Calculated properties

Compound, Space group, System, Method, Result
Hf3Pt3GaSn2, Imm2, (001) surface, r²SCAN, surface energy γ 1.78 J m⁻²
Pt2Fe4Y, #136, -, r²SCAN, modulus of rigidity 47 GPa; Young's modulus E 127 GPa
Ni7Ge3, #65, -, r²SCAN, volume per atom 11.3 Å³ per atom
TaIrO4, #15, -, HSE, calculated Eg^dir 2.27 eV; calculated band gap including spin-orbit coupling 2.15 eV; volumetric mass density 10.72 g/cm3; E_hull (compound itself excluded from the hull) 48 meV atom⁻¹
Lu3As5O12, #1, -, HSE, calculated bandgap 5.01 eV
Ga3W2Se7, P-6, -, "the study of doping limits (r2SCAN+rVV10, against HSE06's band edges)", "lowest Fermi level attainable by p-type doping, referenced to the VBM -0.76 eV"
Al4Zn4Mg3Cu5LiSe16, #1, -, r²SCAN, E_hull (compound itself excluded from the hull) 34 meV atom⁻¹
Mo4Ti12N15, #123, -, r²SCAN, formation energy per atom -1.57 eV atom⁻¹
SbTeS, #2, -, r2SCAN+rVV10, modulus of rigidity 10 GPa; Young's modulus E 26 GPa
Zn2NH2F3, #31, -, HSE, calculated bandgap 5.13 eV
YCaSi2Te6, #149, (0001) facet, r2SCAN+rVV10, surface energy γ 0.15 J m⁻²
Zn2AsBr, #122, (211) facet, r2SCAN+rVV10, surface energy γ 0.53 J m⁻²
Cs8N21OH, #25, -, r²SCAN, formation energy per atom -0.29 eV atom⁻¹
Li2MnTiO4, P4122, -, r2SCAN+U, volume per atom 9.6 Å³ per atom
BiLa4As3, #139, (100) facet, r²SCAN, NH3 adsorption energy ΔE_ads in the molecular state from r2SCAN -0.80 eV
RhLaC2, #76, -, r²SCAN, volume per atom 15.2 Å³ per atom